Simulation summary

CaMgAu$_2$(110) surface [P4/mmm], d$_{slab}$ = 7.2 Å by HSE06 (remark: doubtful) => electronic density of states near the Fermi level (within about 0.2 eV) 0.524 states/eV per atom
SrTl3, (111) film, about 8 Å thick, with Ca for the outermost Sr by HSE06 (remark: doubtful: the k-mesh, or the interpolation on it, may be too coarse) => electronic density of states near the Fermi level (within about 0.2 eV) 0.628 states/eV per atom
Au3Ge2 [P-1], (010) surface, 15.8 Å film by LDA (remark: doubtful) => electronic density of states near the Fermi level (within about 0.2 eV) 0.408 states/eV per atom
Sc$_3$BiTe$_2$(001) surface [Immm], d$_{slab}$ = 18.6 Å by r²SCAN => electronic density of states near the Fermi level (within about 0.2 eV) 0.761 states/eV per atom